At the r2SCAN level, Pd₂Fe₂Cr (space group Fmmm) (remark: doubtful: the cell and its end members may not have kept one structure) shows a formation energy referenced to the I4/mmm phases of Cr₃Pd₂ and Fe₃Pd₂ of 44.42 meV/atom.